Computed values

Q: What does PBEsol+SOC give for EuAgTeF (space group P4/nmm)?
A: The maximum local spin moment is 6.603 Bohr magnetons and the largest magnitude of the atomic orbital moment μ_L is 0.094 Bohr magnetons.

Q: What does DFT-PBEsol give for NiGeO₃ (space group R-3)?
A: The maximum local spin moment is 1.531 Bohr magnetons and the orientationally averaged effective hole mass (harmonic average) is 3.969 m_0.

Task: estimate the DFT-HSE06 result for Co₂CrGaO₆ (space group R3) (biaxially strained by -1.6% in the (0001) plane).
Answer: maximum local spin moment 2.810 Bohr magnetons and median optical transition energy 4.593 eV

Task: estimate the HISS result for Cu₂Cr₃TaS₈ (space group R-3m) (uud state).
Answer: maximum local spin moment 2.767 Bohr magnetons and relative energy (ferromagnetic start = 0) 26.34 meV per Cr atom

Q: What does DFT-HSE06 give for LiZrCoSi (space group P4/nmm)?
A: The maximum local spin moment is 1.480 Bohr magnetons.

Task: estimate the BLYP+U result for AmBr₂ (space group P2₁/c).
Answer: maximum local spin moment 6.601 Bohr magnetons

Q: What does mBEEF give for CsRb₂RhO₄ (space group I-4m2) (uniaxial strain ∥ [001]: -3%)?
A: The maximum local spin moment is 0.924 Bohr magnetons.

Q: What does SCAN0 give for MgMnMo₂O₈ (space group P2) (biaxially strained by +1% in the (010) plane)?
A: The maximum local spin moment is 4.581 Bohr magnetons.

Q: What does DFT-PBEsol give for LiLa₂FeO₆ (space group R-3) (uniaxial strain ∥ [0001]: +0.75%) (remark: not the ground state)?
A: The maximum local spin moment is 2.283 Bohr magnetons, the strain-induced change in total energy is 0.352 meV atom⁻¹ and the uniaxial stress (tension positive) is 1.520 GPa.

Q: What does DFT (LDA) give for Mn₂GeSe₄ (space group I-42m) (uniaxial strain ∥ [001]: -1.6%)?
A: The maximum local spin moment is 3.698 Bohr magnetons, the magnetocrystalline anisotropy energy (positive for an easy axis) is -0.124 meV atom⁻¹, the magnetocrystalline anisotropy energy per unit volume (positive values favor an easy axis) is -0.827 MJ/m³ and the μ_orb of the most magnetic element is 0.023 Bohr magnetons.

Task: estimate the rSCAN result for Li₂FeAlO₄ (space group Pmn2₁).
Answer: maximum local spin moment 4.022 Bohr magnetons

Task: estimate the DFT-r2SCAN result for Y₂CoCuO₆ (space group R-3) (remark: doubtful).
Answer: maximum local spin moment 0.803 Bohr magnetons